compound & space group & case & method & remark & result & expt. \\
\hline
tetragonal intermetallic RhRu$_{2}$Al$_{3}$ & #123 & - & vdW-DF-C09 & - & E$_{form}$ -0.77 eV per atom & - \\
orthorhombic AsOF & #33 & - & GW (G0W0@PBEsol) & - & calculated bandgap 6.50 eV & - \\
HfTiWN3 & I4mm & - & DFT-HSE06 & doubtful & electronic DOS in a window of about ±0.2 eV centered on the Fermi energy 0.207 states/eV per atom & - \\
hexagonal LiICl$_{2}$ & #194 & - & r2SCAN+D3(BJ)-ATM & - & lowest ω$_{opt}$(Γ) (< 0 if imaginary) -34.37 1/cm & - \\
orthorhombic Al$_{4}$NAs$_{3}$ & #38 & +1% biaxial strain in the (010) plane & DFT-PBEsol & - & lowest ω$_{opt}$(Γ) (< 0 if imaginary) 63.40 1/cm & - \\
trigonal Sn$_{2}$PtS$_{6}$ (tin platinum sulfide) & #164 & - & r2SCAN+rVV10 & - & calculated bandgap 1.10 eV & - \\
MnCo2 & Fd-3m & - & MS0 & - & electronic DOS in a window of about ±0.2 eV centered on the Fermi energy 0.855 states/eV per atom; electron spin polarization in an energy window around E$_{F}$ -64.59 %; highest spin moment of any atom 3.745 Bohr magnetons & - \\
monoclinic silica (SiO$_{2}$) & #9 & -0.8% biaxial strain in the (010) plane & DFT-r2SCAN & - & static ε$_{r}$ 3.8 & unstrained SiO2 (amorphous, fused quartz): static permittivity 3.9 (at 1 MHz) \\
La2W4PbSiGe2C2 & I4mm & - & MACE-MPA-0 (machine-learned potential) & - & arithmetic mean of the Voigt and Reuss shear moduli 64.21 GPa; Hill Young's modulus E$_{H}$ 166.1 GPa; elastic tensor component C$_{11}$ 310.4 GPa; elastic tensor component C$_{12}$ 171.1 GPa; elastic tensor component C$_{13}$ 85.91 GPa; elastic tensor component C$_{33}$ 114.8 GPa & - \\
tetragonal intermetallic RuPdGa$_{2}$ & #123 & - & DFT-r2SCAN & - & crystal density 10.36 g/cc; mean NN distance 2.624 Å; unit-cell parameter a 4.245 Å; lattice parameter c 3.087 Å; mean distance d$_{avg}$ of the 8 nearest atoms from the Pd site 2.624 Å & - \\
orthorhombic AgCd$_{2}$GaS$_{4}$ (silver cadmium gallium sulfide) & #31 & - & DFT-HSE06 & - & E$_{form}$ -0.72 eV per atom & - \\
orthorhombic MgCd$_{4}$SSe$_{4}$ & #44 & - & DFT-PBEsol & - & E$_{form}$ -0.72 eV per atom & - \\